DFT results

C20H12F6O4 (P-1) by r2SCAN+rVV10 shifted to the HSE06 gap → RI (long-wavelength limit) 1.76, ε_inf 3.10, index of refraction at 589 nm 1.83, birefringence Δn at long wavelengths 0.521, 589 nm birefringence 0.638, νd 12
TaMnCa₂O₆ (P-1) by r2SCAN+U shifted to the HSE06 gap → RI (long-wavelength limit) 2.08, ε_inf 4.31, index of refraction at 589 nm 2.13, birefringence Δn at long wavelengths 0.097, 589 nm birefringence 0.121, νd 23
Mn₄SiO₇ (P6₃) by r2SCAN+U shifted to the HSE06 gap → RI (long-wavelength limit) 2.21, ε_inf 4.86, index of refraction at 589 nm 2.61, birefringence Δn at long wavelengths 0.225, 589 nm birefringence 0.465, direct optical absorption onset E_onset at 1 μm⁻¹ 2.45 eV [lab value: Mn4SiO7 (welinite): refractive index 1.864 (at 589 nm, in the basal plane)]
AgCoNa₂H₆ (P-3m1) by r2SCAN shifted to the HSE06 gap → RI (long-wavelength limit) 1.95, ε_inf 3.80, index of refraction at 589 nm 2.03, birefringence Δn at long wavelengths 0.331, 589 nm birefringence 0.412, νd 14
CrLi₂F₆ (P2₁/c) by r2SCAN+U shifted to the HSE06 gap → RI (long-wavelength limit) 1.60, ε_inf 2.57, index of refraction at 589 nm 1.63, birefringence Δn at long wavelengths 0.062, 589 nm birefringence 0.073, νd 23
CrTl₂LiCl₆ (P-3m1) by r2SCAN+U+rVV10 shifted to the HSE06 gap → RI (long-wavelength limit) 1.98, ε_inf 3.94, index of refraction at 589 nm 2.04, birefringence Δn at long wavelengths 0.027, 589 nm birefringence 0.030, νd 24
Zr₂UBa₃O₉ (P-3m1) by r2SCAN+U shifted to the HSE06 gap → RI (long-wavelength limit) 2.08, ε_inf 4.33, index of refraction at 589 nm 2.14, birefringence Δn at long wavelengths 0.013, 589 nm birefringence 0.037, direct optical absorption onset E_onset at 1 μm⁻¹ 1.83 eV
UBi₂Rb₃Te₆ (C2/m) by r2SCAN+rVV10 shifted to the HSE06 gap → RI (long-wavelength limit) 2.81, ε_inf 7.91, index of refraction at 589 nm 3.03, birefringence Δn at long wavelengths 0.331, 589 nm birefringence 0.297, direct optical absorption onset E_onset at 1 μm⁻¹ 1.73 eV